At the SOGGA level, Si substituting for Al in TaFe2Al (P4/mmm) (1 in 8) (remark: doubtful: it includes the strain energy of another functional's geometry) shows an energy of substitution of -0.43 eV.